Simulation summary

Compound, Symmetry, Theory, Energy of mixing from CrSe2 and CrTe2 in the Pa-3 structure [meV/atom], Poisson's ratio (Hill average), Longitudinal speed of sound in a polycrystal [km/s], Transverse speed of sound in a polycrystal [km/s], Elastic Debye temperature [K]
ordered CrTe1.25Se0.75, "R3, no. 146", PBEsol, 20.08, 0.233, 4.385, 2.586, 309.7